Computed values

Ge(100)-2×1 with the dangling bond of every dimer atom saturated by one I, etch step (*Ge)2(*GeI)GeI + HI(g) → (*Ge)(*GeI)GeI2 + *GeH (HI breaking the Ge-Ge back bond), lateral cell size: 1.28 nm² by HSE06-D3(BJ)//r²SCAN+rVV10 with a ωB97M-V cluster correction (remark: not checked against measurements) → adsorption energy ΔE_ads of the unreacted species (more negative = more strongly bound) -0.28 eV, ΔE_rxn from isolated reactants to product 0.94 eV